Computed values

- AsCd4CsN2 in No. 123: optPBE-vdW reflectance at 589 nm 36.28 %, refractive index at 589 nm 3.371, extinction coefficient at 589 nm 1.434, refractive index at 193 nm 1.106, extinction coefficient at 193 nm 1.645
- In2Al2NAs3 in P3m1, on the lattice of In2Ga2NAs3: r²SCAN reflectance at 589 nm 29.22 %, refractive index at 589 nm 3.311, extinction coefficient at 589 nm 0.357, refractive index at 193 nm 1.512, extinction coefficient at 193 nm 2.498